Simulation summary

antipolar orthorhombic (Pbca) ZrO2 doped with 12.5 cat.% Ga, charge-compensated by oxygen vacancies on 3.12% of the O sites (cell and ions relaxed to zero stress, single Zr28Ga4O62 SQS cell) was studied in PBEsol (remark: not checked against measurements), where its shortest edge of the pseudocubic cell equals 5.009 Å, its middle edge of the pseudocubic cell equals 5.057 Å and its longest edge of the pseudocubic cell equals 5.202 Å.
Within PBEsol, monoclinic (P21/c) Hf0.5Zr0.5O2 with Y on 3.12% of the cation sites, Ga on 3.12% of the cation sites and compensating vacancies on 1.56% of the O sites (stress-free, one quasi-random Hf15Zr15YGaO63 cell) (remark: not checked against measurements) is found to have a shortest edge of the pseudocubic cell of 5.121 Å, a middle edge of the pseudocubic cell of 5.188 Å and a longest edge of the pseudocubic cell of 5.291 Å.
monoclinic (P21/c) ZrO2 with C on 3.12% of the cation sites (stress-free, one quasi-random Zr31CO64 cell) was studied in LDA (remark: not checked against measurements), where its shortest edge of the pseudocubic cell equals 5.106 Å, its middle edge of the pseudocubic cell equals 5.158 Å and its longest edge of the pseudocubic cell equals 5.263 Å.
Within PBEsol, vacancy-compensated Gd-doped Pca2₁ Hf0.5Zr0.5O2, Gd on 6.25% of cation sites and vacancies on 1.56% of O sites (polar-phase (111) in-plane lattice, ε∥ = -3%, this phase in its lowest-energy epitaxial orientation, single quasirandom Hf15Zr15Gd2O63 supercell) (remark: not checked against measurements) is found to have a shortest edge of the pseudocubic cell of 5.018 Å, a middle edge of the pseudocubic cell of 5.054 Å and a longest edge of the pseudocubic cell of 5.186 Å.
monoclinic ZrO2 (P21/c) with uncompensated O vacancies on 3.12% of O sites (Zr32O62 supercell in its lowest-energy orientation, clamped to the 0% biaxially strained (111) plane of the polar phase) was studied in PBEsol (remark: not checked against measurements; the monoclinic phase is strongly distorted), where its shortest edge of the pseudocubic cell equals 5.085 Å, its middle edge of the pseudocubic cell equals 5.182 Å and its longest edge of the pseudocubic cell equals 5.373 Å.
tetragonal (P42/nmc) Hf0.5Zr0.5O2 doped with 12.5 at.% Te (cation basis) (cell and ions relaxed to zero stress, single Hf14Zr14Te4O64 SQS cell) was studied in HSE06 (remark: not checked against measurements; the tetragonal cell is distorted, and is tetragonal only on average), where its shortest edge of the pseudocubic cell equals 5.111 Å, its middle edge of the pseudocubic cell equals 5.156 Å and its longest edge of the pseudocubic cell equals 5.342 Å.
monoclinic (P21/c) ZrO2 with La on 12.5% of the cation sites and F on 6.25% of the anion sites (stress-free, one quasi-random Zr28La4O60F4 cell) was studied in LDA (remark: not checked against measurements), where its shortest edge of the pseudocubic cell equals 5.196 Å, its middle edge of the pseudocubic cell equals 5.200 Å and its longest edge of the pseudocubic cell equals 5.341 Å.
Within r2SCAN, P42/nmc HfO2 containing 6.25 cation% Gd, 3.12 cation% Si and compensating vacancies on 1.56% of O sites (cell and ions relaxed to zero stress, single Hf29Gd2SiO63 SQS cell) (remark: not checked against measurements; the tetragonal cell is distorted, and is tetragonal only on average) is found to have a shortest edge of the pseudocubic cell of 5.090 Å, a middle edge of the pseudocubic cell of 5.110 Å and a longest edge of the pseudocubic cell of 5.167 Å.
Within r²SCAN+rVV10, tetragonal (P42/nmc) ZrO2 with La on 12.5% of the cation sites and compensating vacancies on 3.12% of the O sites, with the dopants filling adjacent cation planes in turn, normal to the polar phase's c axis (stress-free, Zr28La4O62 cell) (remark: not checked against measurements; the tetragonal cell is distorted, and is tetragonal only on average) is found to have a shortest edge of the pseudocubic cell of 5.153 Å, a middle edge of the pseudocubic cell of 5.200 Å and a longest edge of the pseudocubic cell of 5.207 Å.
Within r²SCAN+rVV10, tetragonal (P42/nmc) ZrO2 with Ce on 6.25% of the cation sites (clamped to the polar phase's (001) plane at +2% biaxial strain, in its own lowest orientation, one quasi-random Zr30Ce2O64 cell) (remark: not checked against measurements; the tetragonal cell is distorted, and is tetragonal only on average) is found to have a shortest edge of the pseudocubic cell of 5.153 Å, a middle edge of the pseudocubic cell of 5.189 Å and a longest edge of the pseudocubic cell of 5.394 Å.
vacancy-compensated La-doped Hf0.5Zr0.5O2 (monoclinic, P21/c) with 6.25% La on cation sites and 1.56% vacancies on O sites (polar-phase (111) in-plane lattice, ε∥ = 0%, this phase in its lowest-energy epitaxial orientation, single quasirandom Hf15Zr15La2O63 supercell) was studied in LDA (remark: not checked against measurements; the monoclinic phase is strongly distorted), where its shortest edge of the pseudocubic cell equals 4.903 Å, its middle edge of the pseudocubic cell equals 5.035 Å and its longest edge of the pseudocubic cell equals 5.255 Å.
monoclinic (P21/c) HfO2 with La on 6.25% of the cation sites and compensating vacancies on 1.56% of the O sites (clamped to the polar phase's (111) plane at +2% biaxial strain, in its own lowest orientation, one quasi-random Hf30La2O63 cell) was studied in r²SCAN+rVV10 (remark: not checked against measurements), where its shortest edge of the pseudocubic cell equals 4.973 Å, its middle edge of the pseudocubic cell equals 5.135 Å and its longest edge of the pseudocubic cell equals 5.321 Å.
Within LDA, vacancy-compensated Y-doped ZrO2 (monoclinic, P21/c) with 12.5% Y on cation sites and 3.12% vacancies on O sites (polar-phase (111) in-plane lattice, ε∥ = +2%, this phase in its lowest-energy epitaxial orientation, single quasirandom Zr28Y4O62 supercell) (remark: not checked against measurements) is found to have a shortest edge of the pseudocubic cell of 4.989 Å, a middle edge of the pseudocubic cell of 5.103 Å and a longest edge of the pseudocubic cell of 5.313 Å.
Within HSE06, C-doped monoclinic Hf0.5Zr0.5O2 (P21/c) with 6.25% of cation sites substituted (cell and ions relaxed to zero stress, single Hf15Zr15C2O64 SQS cell) (remark: not checked against measurements) is found to have a shortest edge of the pseudocubic cell of 5.158 Å, a middle edge of the pseudocubic cell of 5.165 Å and a longest edge of the pseudocubic cell of 5.319 Å.
Within PBEsol, P42/nmc ZrO2 containing 6.25 cation% Y, 3.12 cation% Ce and compensating vacancies on 1.56% of O sites (cell and ions relaxed to zero stress, single Zr29Y2CeO63 SQS cell) is found to have a shortest edge of the pseudocubic cell of 5.098 Å, a middle edge of the pseudocubic cell of 5.108 Å and a longest edge of the pseudocubic cell of 5.159 Å.
Within r²SCAN+rVV10, monoclinic HfO2 (P21/c) with uncompensated O vacancies on 1.56% of O sites (Hf32O63 supercell in its lowest-energy orientation, clamped to the -2% biaxially strained (111) plane of the polar phase) (remark: not checked against measurements; the monoclinic phase is strongly distorted) is found to have a shortest edge of the pseudocubic cell of 5.011 Å, a middle edge of the pseudocubic cell of 5.143 Å and a longest edge of the pseudocubic cell of 5.332 Å.
Within HSE06, vacancy-compensated Ni-doped HfO2 (monoclinic, P21/c) with 3.12% Ni on cation sites and 1.56% vacancies on O sites (cell and ions relaxed to zero stress, single Hf31NiO63 SQS cell) (remark: not checked against measurements) is found to have a shortest edge of the pseudocubic cell of 5.127 Å, a middle edge of the pseudocubic cell of 5.165 Å and a longest edge of the pseudocubic cell of 5.301 Å.
Within r2SCAN, Ti-doped monoclinic ZrO2 (P21/c) with 6.25% of cation sites substituted (polar-phase (001) in-plane lattice, ε∥ = -2%, this phase in its lowest-energy epitaxial orientation, single quasirandom Zr30Ti2O64 supercell) (remark: not checked against measurements) is found to have a shortest edge of the pseudocubic cell of 4.951 Å, a middle edge of the pseudocubic cell of 5.182 Å and a longest edge of the pseudocubic cell of 5.373 Å.
Within r²SCAN+rVV10, Ti-doped monoclinic ZrO2 (P21/c) with 12.5% of cation sites substituted (polar-phase (001) in-plane lattice, ε∥ = 0%, this phase in its lowest-energy epitaxial orientation, single quasirandom Zr28Ti4O64 supercell) (remark: not checked against measurements) is found to have a shortest edge of the pseudocubic cell of 5.017 Å, a middle edge of the pseudocubic cell of 5.234 Å and a longest edge of the pseudocubic cell of 5.260 Å.
Within PBEsol, In/Nb co-doped tetragonal ZrO2 (P42/nmc) with 6.25% In and 6.25% Nb on the cation sites (cell and ions relaxed to zero stress, single Zr28In2Nb2O64 SQS cell) (remark: not checked against measurements) is found to have a shortest edge of the pseudocubic cell of 5.068 Å, a middle edge of the pseudocubic cell of 5.072 Å and a longest edge of the pseudocubic cell of 5.206 Å.
tetragonal (P42/nmc) Hf0.5Zr0.5O2 with Al on 6.25% of the cation sites, compensating vacancies on 1.56% of the O sites and uncompensated vacancies on 1.56% of the O sites (stress-free, one quasi-random Hf15Zr15Al2O62 cell) was studied in HSE06 (remark: not checked against measurements; the tetragonal cell is distorted, and is tetragonal only on average), where its shortest edge of the pseudocubic cell equals 5.052 Å, its middle edge of the pseudocubic cell equals 5.053 Å and its longest edge of the pseudocubic cell equals 5.181 Å.
Within LDA, the tetragonal (P42/nmc) phase of Hf0.5Zr0.5O2 doped with Ca on 3.12% of cation sites, with 1.56% of the O sites vacant for charge compensation (polar-phase (001) in-plane lattice, ε∥ = -3%, this phase in its lowest-energy epitaxial orientation, single quasirandom Zr16Hf15CaO63 supercell) (remark: not checked against measurements) is found to have a shortest edge of the pseudocubic cell of 4.851 Å, a middle edge of the pseudocubic cell of 5.043 Å and a longest edge of the pseudocubic cell of 5.146 Å.
Ce-doped polar orthorhombic Hf0.5Zr0.5O2 (Pca2₁) with Ce on 6.25% of cation sites (polar-phase (111) in-plane lattice, ε∥ = -3%, this phase in its lowest-energy epitaxial orientation, single quasirandom Hf15Zr15Ce2O64 supercell) was studied in r²SCAN+rVV10 (remark: not checked against measurements), where its shortest edge of the pseudocubic cell equals 5.030 Å, its middle edge of the pseudocubic cell equals 5.048 Å and its longest edge of the pseudocubic cell equals 5.194 Å.
Within r²SCAN+rVV10, the nonpolar orthorhombic Pbcn polymorph of Hf0.5Zr0.5O2 at cation fractions of 6.25% Y and 6.25% Ta (cell and ions relaxed to zero stress, single Hf14Zr14Y2Ta2O64 SQS cell) (remark: not checked against measurements) is found to have a shortest edge of the pseudocubic cell of 4.966 Å, a middle edge of the pseudocubic cell of 5.207 Å and a longest edge of the pseudocubic cell of 5.693 Å.
the tetragonal P42/nmc phase of Hf0.25Zr0.75O2 with 3.12% of the O sublattice left vacant without charge compensation (cell and ions relaxed to zero stress, single Zr24Hf8O62 SQS cell) was studied in PBEsol (remark: not checked against measurements), where its shortest edge of the pseudocubic cell equals 5.058 Å, its middle edge of the pseudocubic cell equals 5.058 Å and its longest edge of the pseudocubic cell equals 5.164 Å.
Within HSE06, m-phase ZrO2 (P21/c) containing aluminum at 12.5% and molybdenum at 6.25% of all cations (cell and ions relaxed to zero stress, single Zr26Al4Mo2O64 SQS cell) (remark: not checked against measurements; the monoclinic phase is strongly distorted) is found to have a shortest edge of the pseudocubic cell of 5.088 Å, a middle edge of the pseudocubic cell of 5.096 Å and a longest edge of the pseudocubic cell of 5.363 Å.
Within PBEsol, tetragonal (P42/nmc) HfO2 with Ca on 6.25% of the cation sites and compensating vacancies on 3.12% of the O sites (clamped to the polar phase's (001) plane at 0% biaxial strain, in its own lowest orientation, one quasi-random Hf30Ca2O62 cell) (remark: not checked against measurements; the tetragonal cell is distorted, and is tetragonal only on average) is found to have a shortest edge of the pseudocubic cell of 5.022 Å, a middle edge of the pseudocubic cell of 5.076 Å and a longest edge of the pseudocubic cell of 5.238 Å.
Within r²SCAN+rVV10, antipolar Pbca ZrO2 co-doped with 12.5% Ga on the cation sublattice and 6.25% F on the anion sublattice (cell and ions relaxed to zero stress, single Zr28Ga4O60F4 SQS cell) (remark: not checked against measurements) is found to have a shortest edge of the pseudocubic cell of 5.019 Å, a middle edge of the pseudocubic cell of 5.076 Å and a longest edge of the pseudocubic cell of 5.242 Å.
Within r²SCAN+rVV10, antipolar orthorhombic (Pbca) Hf0.5Zr0.5O2 doped with 3.12 cat.% Ba, charge-compensated by oxygen vacancies on 1.56% of the O sites (cell and ions relaxed to zero stress, single Zr16Hf15BaO63 SQS cell) (remark: not checked against measurements) is found to have a shortest edge of the pseudocubic cell of 5.016 Å, a middle edge of the pseudocubic cell of 5.099 Å and a longest edge of the pseudocubic cell of 5.264 Å.
Within r2SCAN, 6.25% Ge-substituted monoclinic ZrO2, P21/c, with dopant layers occupying successive neighbouring cation planes perpendicular to c of the polar phase (fully relaxed Zr30Ge2O64 supercell) (remark: not checked against measurements) is found to have a shortest edge of the pseudocubic cell of 5.139 Å, a middle edge of the pseudocubic cell of 5.163 Å and a longest edge of the pseudocubic cell of 5.367 Å.
Al/Nb co-doped tetragonal HfO2 (P42/nmc) with 3.12% Al and 3.12% Nb on the cation sites (cell and ions relaxed to zero stress, single Hf30AlNbO64 SQS cell) was studied in r2SCAN (remark: not checked against measurements; the tetragonal cell has distorted in this method), where its shortest edge of the pseudocubic cell equals 5.057 Å, its middle edge of the pseudocubic cell equals 5.085 Å and its longest edge of the pseudocubic cell equals 5.244 Å.
antipolar orthorhombic (Pbca) ZrO2 doped with 3.12 cat.% Mg, charge-compensated by oxygen vacancies on 1.56% of the O sites (polar-phase (001) in-plane lattice, ε∥ = +3%, this phase in its lowest-energy epitaxial orientation, single quasirandom Zr31MgO63 supercell) was studied in r2SCAN (remark: not checked against measurements), where its shortest edge of the pseudocubic cell equals 4.927 Å, its middle edge of the pseudocubic cell equals 5.222 Å and its longest edge of the pseudocubic cell equals 5.435 Å.